Calculated properties

Formula & Symmetry & Method & Cell volume per atom [A^3/atom] \\
\hline
tetragonal ScZrGa$_{2}$ & I4$_{1}$md & DFT (PBE) & 20 \\
CsLi3Zn2Se4 & Imm2 & DFT (r2SCAN) & 23 \\
hexagonal ZrCo$_{3}$Si$_{2}$ & P6/mmm & DFT (r2SCAN) & 13 \\
cubic Na$_{3}$PSe$_{4}$ & P$\bar{4}$3m & HSEsol & 44 \\